Calculated properties

When the Rh(acetylacetonate)2 adsorbate on the Rh(211) slab (acac: acetylacetonate) is calculated with optB88-vdW//rev-vdW-DF2 (remark: the same calculation in rev-vdW-DF2 missed its lab check), the formation energy referenced to solid Rh and gas-phase CH4, H2O and H2 is 7.65 eV.
We ran r2SCAN ΔSCF on r2SCAN+rVV10 geometries on a surface Ru atom (bonded to 6 Al and 4 Ru, and to Cl of the adsorbate; 0.1 Å above the adsorbate-free surface's top heavy atom; one of 2 alike) beside reacted AlCl3 (split into AlCl2 (on Ru) and Cl (on Al and Ru)) on clean (110) surface of RuAl (coverage 1.00 × 10¹⁴ cm⁻²) (remark: its lab check passed, but had no case like this; its calibration, in a metal, may not carry over; other products may be lower) and found that its Fermi-referenced Ru 3d5/2 XPS binding energy calibrated to a single measured peak is 278.62 eV.
We ran rev-vdW-DF2//r2SCAN+rVV10 on hexamethyldisilazane adsorbed on a-HfO2 (6.7 OH/nm²) (supercell area of 1.19 nm²) (remark: not checked against measurements; one patch of a glass that a learned potential made) and found that its adsorption energy of the intact molecule, negative when bound is -0.93 eV.
When the NiSi2 (132) surface (fluorite-type, no reconstruction, stepped surface with (111) terraces ending in a full Si-Ni-Si layer, edge termination ranked second in stability by PBEsol at the midpoint of the chemical potential range, minimum coordination number 5 (on Si), 1 extra Si atom per period with respect to the crystal and its terraces) is calculated with r2SCAN+rVV10 on rescaled PBEsol geometries (remark: not checked against measurements), the workfunction is 4.86 eV.
We ran HSE06 on r2SCAN geometries on P63mc GaN containing 1.2×10²¹ cm⁻³ of O_N substitutional defects (2.78% of N sites) (non-SOC calculation, ordered array of neutral impurities, host at its undoped r2SCAN lattice constants) (remark: not checked against measurements) and found that its carrier group velocity at the Fermi surface divided by that of the pristine host band, corrected for the array's zone folding is 1.01, its Bloch character of the unfolded band at the Fermi energy is 85 %, its oxygen admixture in the band at the Fermi energy is 4.5 % and its Fermi-surface band character from the original atom on the dopant site, before substitution is 1.8 %.
When the gas-phase dissociative ionization e⁻ + BeMe2 → BeMe⁺ + CH3 + 2 e⁻ is calculated with r2SCAN-D4//ωB97X-D3(BJ) (remark: not checked against measurements), the 0 K thermochemical threshold energy is 11.61 eV.
We ran ωB97X-D3(BJ) on gaseous GeH3Cl (name: chlorogermane) and found that its charge on the Ge atom from Hirshfeld population analysis (HPA) is 0.33 e, its net charge on each H atom from Hirshfeld population analysis is -0.05 e and its charge on the Cl atom from Hirshfeld population analysis (HPA) is -0.18 e.
We ran DD-r2SCAN + one-dimensional multiphonon theory with HSE06 coupling on interstitial Mo in 4H-SiC (P63mc) (net spin 2 μB at charge +2 and 1 μB at charge +1) (remark: the spin is unsure; from an extrapolated curve; such values missed their lab check badly, and real capture can be far faster) and found that its hole trapping cross-section at 300 K, direct multiphonon mechanism, trap charge +1 before capture is 9.6e-21 cm².
We ran rev-vdW-DF2 on the reaction MoCp(CO)2(NO)* → Mo(cyclo[CCHCHCHCH])(CO)2(NO)* + H* on Mo(110) precovered with 1.1 (Cp) per nm² (A = 1.75 nm²) (remark: this method missed its lab check on clean surfaces' barriers; the barrier may be too high, as the path starts above the reactants' lowest state) and found that its saddle-point energy with respect to the gaseous reactant is -4.03 eV.
We ran DFT-r2SCAN on an interstitial H atom neighboring Si incorporated on the Zr sublattice in monoclinic ZrO2 (charge +1, C1 symmetry, local vibrational mode: the 2nd highest of 6, a bend or wag of H across its bond to O) and found that its harmonic wavenumber ν̃ is 1082 cm-1 and its ω_harm (¹⁶O→¹⁸O, one O at 0.99 Å from defect H) is 1080 cm-1.
We ran harmonic transition-state theory on rev-vdW-DF2 on H transfer from H2O* to Me-amd* to form HMe-amd* and OH* on Ir(111) (HMe-amd: N,N'-dimethylacetamidine, Me-amd: N,N'-dimethylacetamidinate) (remark: this method missed its lab check on barriers) and found that its log₁₀(k_1/s⁻¹), forward step, per site with θ = 1 for each adsorbed reactant, T = 200 °C is 6.2, its log₁₀(k_1/s⁻¹), forward step, per site with θ = 1 for each adsorbed reactant, T = 300 °C is 6.9 and its log₁₀(k_1/s⁻¹), forward step, per site with θ = 1 for each adsorbed reactant, T = 400 °C is 7.4.
When an O atom (bonded to 2 In and 2 Zn; 3.07 Å from the defect) (the lower in coupling of 2 such) at interstitial H (charge -1; as a hydroxyl; nearest metals Zn at 2.4 Å, In at 2.4 Å, In at 2.8 Å, Zn at 3.0 Å and In at 3.0 Å) in amorphous In-Zn mixed oxide with a molar In-to-Zn ratio of 1:2 is calculated with HSE06 on r2SCAN geometries (remark: such values missed their lab check; a learned potential made the glass; it may ionize in a larger cell; metals trap two of the electrons, and in HSE06 such forms are almost never as stable as charge +1; the sign means little, as η is near 1), the ¹⁷O NMR quadrupolar coupling parameter C_Q is -2.00 MHz.
We ran HSE06 on r2SCAN+rVV10 geometries on antipolar orthorhombic (Pbca) ZrO2 with Y on 6.25% of the cation sites and compensating vacancies on 1.56% of the O sites, with the dopants filling adjacent cation planes in turn, normal to the polar phase's c axis (stress-free, Zr30Y2O63 cell) (remark: not checked against measurements) and found that its calculated bandgap energy (counting any defect levels) is 4.92 eV.
We ran DFT-HSE06 on an O atom (bonded to 3 Si at 1.71 to 1.81 Å; 1.7 Å from the defect's centre; 2.8 Å into the amorphous SiO2 from the interface) at a Si dangling bond (backed by three O) (charge +1; 3.4 Å into the amorphous SiO2 from the interface) in a stack of SiO2 film on the Si(001) substrate in model 4 (remark: one small model of the interface) and found that its ground-state IAO charge of O is -0.86 e.
When the gas-phase dissociation SiMe2I2 → SiMeI2 + CH3 is calculated with B2GP-PLYP-D3(BJ)//ωB97X-D3(BJ) (remark: not checked against measurements), the BDE at 0 K is 3.68 eV.
When a Hf atom (bonded to 4 Br, and to 3 O of the surface) of intact adsorbed HfBr4 on a-Al2O3 (7.2 OH/nm²) (coverage 0.90 × 10¹⁴ cm⁻²) is calculated with r2SCAN ΔSCF on r2SCAN+rVV10 geometries (remark: not checked against measurements; one small patch, and a learned potential made the glass; the surface is metastable, as it has a lower form; a bond of the surface opens; less sure for a transition metal in a compound), the Hf 4f7/2 chemical shift referenced to the hafnium atom bonded to 4 Br in the free HfBr4 molecule is -1.77 eV, the initial-state Hf 4f7/2 chemical shift referenced to Hf bonded to 4 Br atoms in the free HfBr4 molecule is -0.93 eV and the screening contribution to the Hf 4f7/2 binding energy shift with respect to Hf bound to 4 Br atoms in gaseous HfBr4 is -0.84 eV.
When the reaction MoO2Cl2 → MoOCl2* + O* at a full inhibitor layer of acetylacetone (enol) (bound by Hacac → C5H7O2* + ½ H2; 2.7 per nm²) on bare Co(0001) (1.47 nm² cell, gas at 10 Pa) is calculated with transition-state theory on optB88-vdW//r2SCAN+rVV10 (remark: not checked against measurements; from a constrained structure, not a true saddle; the adsorbed precursor is ionized, so this holds only at about one per cell; the inhibitors move aside, over an unknown barrier; the top may be a constrained point on the way into the layer; with estimated vibrations), the E_a(from adsorbed state, 400 °C) in the Arrhenius rate law is 0.93 eV, the log10(k/s⁻¹) from the adsorbed state at 400 °C is 5.8 and the log10(r_fwd / s⁻¹) per site at 400 °C, reverse reaction neglected is -3.0.
When perovskite CaTiO3 with 1 Al for Ti and 1 interstitial H in 8 formula units (lowest arrangement found, stress-free, space group P1, pseudocubic axes a ≤ b ≤ c, single domain at 0 K and fixed strain) is calculated with DFT (LDA) (remark: the same calculation in r2SCAN+rVV10 missed its lab check; the cell is polar, so this may be a frozen ferroelectric's response; r2SCAN+rVV10 overestimates undoped CaTiO3's permittivity), the large-signal ε_r (E ∥ b, ±1 MV/cm) is 88.9, the P_ind along b (E = 1 MV/cm, stiffer sense) is 7.42 μC/cm², the energy-storage density W at E = 1 MV/cm (E ∥ b, stiffer polarity) is 3.43 J/cm³, the induced polarization ΔP at E = 1 MV/cm in the more polarizable sense of b is 8.15 μC/cm² and the b-axis energy storage density (ESD) at 1 MV/cm in the softer sense is 3.92 J/cm³.
We ran r2SCAN-D4//ωB97X-D3(BJ) on the gas-phase ion-pair formation e⁻ + LaMe → La⁺ + CH3⁻ + e⁻ (remark: not checked against measurements; an atom's spin-orbit lowering may be too small) and found that its 0 K thermochemical threshold energy is 8.13 eV.
We ran rev-vdW-DF2 on r2SCAN+rVV10 geometries on one Xe atom in borophosphosilicate glass with a 3:2:14 molar ratio of boron to phosphorus to silicon (model composition Si28B6P4O75) (passing through a ring of 5 Si, 2 P and 7 O at one periodic cell's bottleneck, centred 0.87 Å from the nearest atom of the undisturbed structure, closest contact 2.87 Å between Xe of the gas and O of the glass) (remark: not checked against measurements; the glass is a bond-switching model; bonds of the glass change; counted from a lower form of the glass) and found that its permeation activation energy E_P (maximum along the most favorable pathway through the glass, measured from the free gas) is 1.98 eV and its diffusion activation energy E_D (maximum along the most favourable pathway through the glass, measured from the most stable site) is 2.05 eV.
We ran HSE06-D3(BJ)//r2SCAN+rVV10 on the reaction SiH4(g) + H* → SiH3* + H2(g) (exchange with a surface group; the molecule's Si atom gives one of its own H atoms to the leaving group, and takes the surface's) at a surface Si atom on H-terminated Si(111) (surface supercell of 1.15 nm²) (remark: not checked against measurements) and found that its energy of adsorption before reaction, with negative values for bound states is -0.21 eV, its reaction energy ΔE, separated reactants → separated products is -0.30 eV, its pre-desorption reaction energy, from separated reactants to adsorbed products is -0.35 eV and its product desorption energy is 0.05 eV.
We ran ωB97M-V//ωB97X-D3(BJ) on gaseous HfCp(OMe)2 (name: (cyclopentadienyl)dimethoxohafnium) and found that its change in cation energy upon geometry optimization from the neutral structure is -0.15 eV.
When one H2 molecule in amorphous SiO2 of ordinary density, built by bond switching (at one cell's bottleneck, centred 2.37 Å from the nearest atom of the undisturbed glass, closest contact H to O 2.23 Å, at the transition state) is calculated with r2SCAN+rVV10 (remark: the glass is a bond-switching model; what the saddle joins is unconfirmed), the highest harmonic frequency from the guest-only partial Hessian is 4430 cm-1, the 2nd largest harmonic wavenumber of the guest species with the host immobilized is 590 cm-1, the 3rd highest harmonic frequency of the guest (host atoms fixed) is 470 cm-1, the 4th highest guest harmonic frequency in the frozen-host approximation is 420 cm-1 and the 5th highest guest harmonic frequency in the frozen-host approximation is 230 cm-1.
When the wet-etch reaction in which liquid water breaks the Si-Si bond of silicon modeled as a SiH2F-SiH3 cluster (competing associative path, not the lowest found, 3 extra explicit waters, pure water) is calculated with LC-ωPBE-D3(BJ)/SMD//B3LYP-D4 (remark: this method missed its lab check), the Gibbs free energy of activation ΔG‡ at 25 °C for the greatest climb from the reactants or any previously reached minimum is 108.3 kJ mol⁻¹.